First-principles data

Compound  Case  Theory  Remark  Result
rutile GeO₂  Pd(Ge) defect, spin magnetic moments of 0 and 1 μB in charge states 0 and -1, respectively  r2SCAN meta-GGA  -  mass-weighted displacement ΔQ between the charge states (0/-1) 1.12 amu^½ Å; largest displacement of an atom between the charge states (0/-1) 0.12 Å
H₂* → 2 H* on NH-precovered Rh(111) (7.9 NH/nm²)  supercell area of 1.01 nm²  RPBE//rev-vdW-DF2  the layer rearranges into a higher form than its reference, and a lower one may exist  activation barrier from the adsorbed reactant 0.67 eV; reverse activation barrier from the separately adsorbed products 0.32 eV; energy of the transition state relative to the gas-phase reactant 0.69 eV